Computed values

We ran r²SCAN+rVV10 on InTe (space group Pm-3m) and found that its solar absorption efficiency of a flat surface is 42 %, its plasmonic quality factor −ε_1/ε_2 at 532 nm is 0.00, its spectral reflectance at 532 nm is 29 % and its daylight transmittance at a film thickness of 10 nm is 45 %.

When H-phase Ti₂AlC is calculated with r2SCAN meta-GGA, the magnetic moment is 0.00 μ_B/atom.

When Nd₂TiN₂S₂ (space group I4/mmm) is calculated with r2SCAN meta-GGA (remark: 4f moments left out), the magnetic moment is 0.00 μ_B/atom.

When Rb₂K₂I (space group P4/mmm) is calculated with r²SCAN+rVV10, the magnetic moment is 0.00 μ_B/atom.

When K₂Li₇Au (space group Amm2) is calculated with r2SCAN meta-GGA, the calculated band gap is 0.00 eV.

When NbI₂Cl₃ (space group P2₁) is calculated with r²SCAN+rVV10, the ρ_calc is 3.65 g/cm³, the signed distance to the hull of all other phases (positive above) is 57 meV per atom and the atomization energy per atom is 3.37 eV/atom.

When Sr₂ZnN₂ (space group I4/mmm) (temperature: 300, doping: 20) is calculated with scattering in proportion to the density of states in r²SCAN with spin-orbit coupling, the Seebeck coefficient at 300 K and an electron concentration of 10²⁰ cm⁻³ with a scattering rate proportional to the density of states is -38 μV K⁻¹ and the Seebeck coefficient at 300 K and a hole concentration of 10²⁰ cm⁻³ (scattering rate proportional to the DOS) is 159 μV K⁻¹.

When Ti₂InH₂ (space group I4/mmm) is calculated with r2SCAN meta-GGA, the phonon-limited resistivity at 300 K along the most conductive direction (r2SCAN) is 19.03 μΩ cm.

When Li₂Tm₂Zn₁₅ (space group R3̄m) is calculated with r2SCAN meta-GGA, the ρ_calc is 7.61 g/cm³, the signed distance to the hull of all other phases (positive above) is -5 meV per atom and the density of states at the Fermi level is 0.30 per eV per atom.

When Na₂LiNdBi₂ (space group P3m1) is calculated with r²SCAN+rVV10 (remark: 4f levels left out), the calculated minimum direct band gap is 1.01 eV.

We ran Boltzmann equation in r²SCAN on K₂PtS₂ (space group Immm) and found that its wave-like tunneling fraction of the lattice thermal conductivity at 300 K from the Boltzmann transport equation with r2SCAN is 3 %, its lattice thermal conductivity (κ_xx + κ_yy + κ_zz)/3 at 300 K in r2SCAN is 3.86 W/m-K, its lattice thermal conductivity anisotropy ratio κ_max/κ_min at 300 K (BTE, r2SCAN) is 4.59, its smallest eigenvalue of the κ_L tensor at 300 K (r2SCAN-BTE) is 1.75 W/m-K and its r2SCAN Boltzmann-equation mean phonon linewidth relative to frequency at 300 K is 2.0 %.

We ran r²SCAN+rVV10 on Sc₄AgC₂I (space group R3̄m) and found that its ΔE_f is -0.67 eV/atom.